Computed values

Calculations on the reaction La-O + NH3 → La-NH2 + H-O of one molecule with one La-O bond in La2O3 (amorphous) (at one 3.6 Å bond picked for a low transition state and for a low product, with the attacked La bonded to 6 O, and the leaving O to 4 La at angles of 75°, 89°, 133° and 148° to the bond, in the product) with r2SCAN+rVV10 (remark: a learned potential made the glass; other bonds change too; the molecule falls apart with no barrier; the attacked bond doesn't fully break) yield a r(La_attacked–O_leaving) of 3.40 Å, a distance from the molecule-derived N to the attacked La site of 2.60 Å, a N–H distance (N from the molecule, H the transferred atom) of 1.81 Å and an interatomic distance between the departing O and the migrating H of 0.99 Å.